1. I1 O6 Sc1 Sn1 in P312, (0001) plane strained biaxially by -1.2%: hybrid DFT (HSE06) calculated electronic band gap 2.20 eV
2. Mg3 Zr1 in P4/mmm: PET-OMAD-S (machine-learned potential) lowest Γ-point phonon frequency excluding acoustic modes (imaginary reported as negative) 132.2 cm^-1
3. Mo3 Ta5 in Cmmm: hybrid DFT (HSE06) atomic volume 17.0 Å³/atom
4. double perovskite Sr2AlTaO6 in Fm-3m: SG4 static dielectric constant 24.5; vs experimental value: static permittivity = 12